compound & space group & case & functional & remark & result \\
\hline
ordered Hf$_{0.25}$Zr$_{0.25}$Ti$_{0.5}$Si & Pmmm, orthorhombic & pressurized to 20 GPa & DFT (r2SCAN) & - & N(E) within ~0.2 eV of E$_F$ 0.476 states/eV per atom \\
Cu-Ti compound CuTi & Cmcm, orthorhombic & - & AM05 & - & N(E) within ~0.2 eV of E$_F$ 1.083 states/eV per atom \\
molybdenum gallium arsenide Mo$_6$GaAs & Pm-3, cubic & biaxially strained by +2% in the (001) plane, cell otherwise fixed & DFT (PBE) & doubtful & N(E) within ~0.2 eV of E$_F$ 0.507 states/eV per atom \\
ordered Cd$_{0.5}$Hg$_{0.5}$MnS$_2$ & P3m1, trigonal & in the CdHgZn$_2$S$_4$ lattice & DFT (PBEsol) & doubtful & N(E) within ~0.2 eV of E$_F$ 0.177 states/eV per atom; electron spin polarization in an energy window around E$_F$ -40.66 % \\
hafnium zirconium niobium nitride HfZr$_2$Nb$_2$N$_5$ & Immm, orthorhombic & +1% (001) biaxial strain & DFT (PBEsol) & - & N(E) within ~0.2 eV of E$_F$ 0.403 states/eV per atom; strain energy 3.101 meV/atom; average in-plane normal stress (+ tensile, − compressive) 4.796 GPa \\
potassium copper arsenide KCu$_4$As$_2$ & R-3m, rhombohedral & biaxially strained by +3% in the (0001) plane, cell otherwise fixed & DFT (PBEsol) & - & N(E) within ~0.2 eV of E$_F$ 0.326 states/eV per atom \\
Mo-Ga compound Mo$_3$Ga & Pm-3n, cubic & in the V$_3$Ga lattice & DFT (PBE) & - & N(E) within ~0.2 eV of E$_F$ 0.353 states/eV per atom \\
Hf-Cd compound HfCd$_2$ & Fd-3m, cubic & in the HfZn$_2$ lattice & DFT (PBEsol) & - & N(E) within ~0.2 eV of E$_F$ 1.145 states/eV per atom; G$_{Hill}$ 115.0 GPa; Hill-averaged Young's modulus 307.0 GPa; elastic stiffness c11 453.1 GPa; elastic stiffness c12 238.8 GPa; elastic stiffness c44 120.5 GPa \\